Q: What does rev-vdW-DF2//r²SCAN+rVV10 give for the etch step (*O)2SiCl2 + HCl(g) + H2O(g) → (*O)SiCl3 + *OH + H2O(g) (HCl breaking the Si-O back bond, with H2O as the proton's relay; once the site has reacted with 1 HCl) on low-cristobalite SiO2(101) surface with 4.9 Cl per 100 Å² (periodic slab with a lateral area of 1.63 nm²) (remark: not checked against measurements)?
A: The energy of co-adsorption of both molecules prior to reaction (exothermic negative) is -0.59 eV, the relative energy of the separated products (separated reactants = 0) is 0.80 eV, the reaction energy from separated reactants to separated products at the most favorable site found is -0.03 eV and the reaction energy ΔE_r (free reactants to adsorbed products, desorption excluded) is 0.26 eV.

Q: What does RPBE//r²SCAN+rVV10 give for the etch step (*N)2(*NH)Si(SH) + HF(g) + H2O(g) → (*N)2(*NH)SiF + H2O(g) + H2S(g) (HF replacing SH, with H2O as the proton's relay) on (0001)-oriented β-Si3N4 covered by NH2 and NH species at respective areal densities of 6.0 and 6.0 per nm² (periodic slab with a lateral area of 1.50 nm²) (remark: not checked against measurements)?
A: The energy of co-adsorption of both molecules prior to reaction (exothermic negative) is -0.62 eV.